Calculated properties

[LAK on r2SCAN geometries] amorphous Ga-Zn oxide (Ga:Zn = 1:1), O atom (bonded to 1 Ga and 2 Zn; 3.06 Å from the defect) at interstitial H (charge -1; as H on metal; nearest metals Zn at 1.6 Å, Zn at 1.8 Å, Ga at 2.8 Å, Zn at 2.9 Å and Zn at 2.9 Å) (remark: such values missed their lab check; a learned potential made the glass; usually not the lowest form at this charge): NQCC C_Q for ¹⁷O = 4.13 MHz
[LAK on r2SCAN geometries] amorphous In-Ga-Zn oxide (In:Ga:Zn = 1:3:2), O atom (bonded to 1 Ga and 3 Zn; to 1 Ga and 2 Zn without the defect; 3.01 Å from the defect) at an O vacancy (charge +2; the missing O was bonded to 2 Ga and 1 Zn; nearest metals Ga at 1.9 Å, Zn at 2.1 Å, Ga at 2.6 Å, Ga at 3.2 Å and Zn at 3.3 Å) (remark: such values missed their lab check; a learned potential made the glass): NQCC C_Q for ¹⁷O = 3.62 MHz
[HSE06 on r2SCAN geometries] amorphous ternary oxide containing indium and gallium in a mole ratio of 1 to 5, O atom (bonded to 3 Ga at 1.87 to 1.91 Å), defect-free, quenched sample 3 (remark: such values missed their lab check; a learned potential made the glass): NQCC C_Q for ¹⁷O = 6.11 MHz
[r2SCAN] a-InGaZnO4, O atom (bonded to 1 In, 1 Ga and 1 Zn; 3.06 Å from the defect) at an O vacancy with one H 3.5 Å away (charge -1; as H on metal; the missing O was bonded to 3 In and 1 Ga; the metals nearest to the vacant site are In at 1.6 Å, In at 1.8 Å, In at 2.2 Å, Zn at 3.5 Å and Ga at 3.6 Å) (remark: such values missed their lab check; a learned potential made the glass; metals trap two of the electrons, and in HSE06 such forms are almost never as stable as charge +1; the sign means little, as η is near 1): NQCC C_Q for ¹⁷O = 4.82 MHz, asymmetry parameter of the nuclear quadrupole interaction = 0.96
[HSE06 on r2SCAN geometries] a-InGaZnO (In:Ga:Zn = 10:1:1), O atom (bonded to 3 In and 1 Ga; 2.88 Å from the defect) at an O vacancy with one H 3.6 Å away (charge -1; as H on metal; the missing O was bonded to 3 In and 1 Zn; the metals nearest to the vacant site are In at 1.7 Å, In at 2.0 Å, In at 2.3 Å, In at 3.5 Å and In at 3.9 Å) (remark: such values missed their lab check; a learned potential made the glass; it may ionize in a larger cell; metals trap two of the electrons, and in HSE06 such forms are almost never as stable as charge +1): NQCC C_Q for ¹⁷O = -3.38 MHz
[r2SCAN] amorphous ternary oxide containing indium and zinc in a mole ratio of 1 to 2, O atom (bonded to 4 Zn; 3.11 Å from the defect) at an O vacancy (charge +2; the missing O was bonded to 2 In and 2 Zn; nearest metals Zn at 1.7 Å, In at 2.2 Å, In at 2.3 Å, Zn at 2.9 Å and Zn at 3.2 Å) (remark: such values missed their lab check; a learned potential made the glass): NQCC C_Q for ¹⁷O = 2.27 MHz, asymmetry parameter of the nuclear quadrupole interaction = 0.29
[HSE06 on r2SCAN geometries] amorphous ternary oxide containing indium and gallium in a mole ratio of 1 to 1, O atom (bonded to 2 In and 1 Ga; 3.28 Å from the defect) at an O vacancy holding one H (charge -1; as H on metal; the missing O was bonded to 3 In and 1 Ga; nearest metals In at 1.6 Å, Ga at 1.7 Å, In at 2.4 Å, In at 2.4 Å and Ga at 3.6 Å) (remark: such values missed their lab check; a learned potential made the glass; metals trap two of the electrons, and in HSE06 such forms are almost never as stable as charge +1): NQCC C_Q for ¹⁷O = 4.45 MHz
[r2SCAN] amorphous ternary oxide containing gallium and zinc in a mole ratio of 2 to 1, O atom (bonded to 3 Ga; 3.11 Å from the defect) at an O vacancy (charge +2; the missing O was bonded to 2 Ga and 1 Zn; nearest metals Zn at 1.9 Å, Ga at 1.9 Å, Ga at 3.0 Å, Zn at 3.3 Å and Ga at 3.5 Å) (remark: such values missed their lab check; a learned potential made the glass): NQCC C_Q for ¹⁷O = 4.59 MHz, asymmetry parameter of the nuclear quadrupole interaction = 0.61
[r2SCAN] amorphous ternary oxide containing indium and zinc in a mole ratio of 1 to 3, O atom (bonded to 2 In and 2 Zn at 1.98 to 2.24 Å), defect-free, quenched sample 6 (remark: such values missed their lab check; a learned potential made the glass): NQCC C_Q for ¹⁷O = 2.86 MHz, asymmetry parameter of the nuclear quadrupole interaction = 0.37
[HSE06 on r2SCAN geometries] a-InGaZnO (In:Ga:Zn = 3:1:1), O atom (bonded to 1 In, 1 Ga and 1 Zn; 2.82 Å from the defect) at interstitial H (charge +1; as a hydroxyl; nearest metals Zn at 2.4 Å, In at 2.6 Å, In at 2.7 Å, In at 2.8 Å and In at 3.4 Å) (remark: such values missed their lab check; a learned potential made the glass): NQCC C_Q for ¹⁷O = 5.43 MHz
[r2SCAN] amorphous ternary oxide containing indium and gallium in a mole ratio of 3 to 1, O atom (bonded to 3 In and 1 Ga; 2.94 Å from the defect) at an O vacancy holding one H (charge +1; as H on metal; the missing O was bonded to 4 In; nearest metals In at 2.0 Å, In at 2.2 Å, In at 2.4 Å, In at 2.6 Å and In at 3.3 Å) (remark: such values missed their lab check; a learned potential made the glass): NQCC C_Q for ¹⁷O = -0.74 MHz, asymmetry parameter of the nuclear quadrupole interaction = 0.71
[r2SCAN] amorphous ternary oxide containing indium and zinc in a mole ratio of 1 to 1, O atom (of a hydroxyl; neighbours Zn at 2.05 Å (which has 5 O), Zn at 2.05 Å (4 O); H at 0.974 Å; 0.97 Å from the defect) at interstitial H (charge -1; as a hydroxyl; nearest metals Zn at 2.5 Å, Zn at 2.7 Å, In at 2.8 Å, In at 2.8 Å and In at 3.0 Å) (remark: such values missed their lab check; a learned potential made the glass; it may ionize in a larger cell; metals trap two of the electrons, and in HSE06 such forms are almost never as stable as charge +1): NQCC C_Q for ¹⁷O = -6.27 MHz, asymmetry parameter of the nuclear quadrupole interaction = 0.29